DFT results

Compound  Symmetry  Method  Result
Li2TaNbO6  #146  r2SCAN  volumetric mass density 5.71 g/cc; formation energy with respect to competing phases 43 meV atom⁻¹; energy of cohesion 6.29 eV per atom
TiWC2  #194  r2SCAN  volumetric mass density 10.50 g/cc; energy of cohesion 7.57 eV per atom; electronic density of states at the Fermi level N(EF) 0.09 per eV per atom
Zr6IrPb2  #189  r2SCAN  volumetric mass density 9.43 g/cc; energy of cohesion 5.69 eV per atom; electronic density of states at the Fermi level N(EF) 0.92 per eV per atom
CaMgSn  #129  r2SCAN  volumetric mass density 3.69 g/cc; formation energy with respect to competing phases 24 meV atom⁻¹; energy of cohesion 2.98 eV per atom